## RaAgSF (P4/nmm), -1.5% uniaxial strain along [001]
HSEsol results
calculated direct band gap: 2.166 eV

## CsYHgSe₃ (Cmcm)
GW (G0W0@HSE06) results
calculated direct band gap: 2.799 eV
experiment: band gap 2.54 eV (orthorhombic, single crystal, (001) face, measured on (001) crystal face)

## double perovskite Ba₂UZnO₆, ε_biax = +4.5% in the (001) plane
r²SCAN+rVV10 results
calculated direct band gap: 1.871 eV

## Lu₂AlNbO₇ (Cm), ε_biax = +1.6% in the (001) plane
DFT (r2SCAN) results
calculated direct band gap: 4.539 eV

## ZnSe (P63mc)
hybrid DFT (HSE06) results
calculated direct band gap: 2.343 eV
experiment: ZnSe (F-43m): band gap 2.6 eV (300 K)

## SrPdSb₂O₆ (R3), lattice fixed to that of SrPdBi₂O₆
DD-PBE0 results
calculated direct band gap: 1.546 eV

## K2AsGeH (P21/m)
vdW-DF-cx results
calculated direct band gap: 0.379 eV

## Sr₂As₂O₂Se₃ (C2/m)
hybrid DFT (HSE06) results
calculated direct band gap: 1.597 eV

## ScTlS2O8 (P-3m1)
BLYP results
calculated direct band gap: 3.908 eV

## C7H4I2Se (P21/m), on the lattice of C7H4Br2Se
DD-RSH-CAM results
calculated direct band gap: 1.865 eV

## CoRh₃Sb₄S₄ (R3)
evGW@r²SCAN results
calculated direct band gap: 1.621 eV

## Bi2GeO5 (Cmc21)
hybrid DFT (HSE06) results
calculated direct band gap: 3.850 eV
median optical transition energy: 8.130 eV
experiment: Bi2GeO5 (orthorhombic, Cmc21): optical gap 3.35 eV (powder, nanostructure, from absorption edge near 370 nm, nanosheet microflowers, UV-vis diffuse reflectance)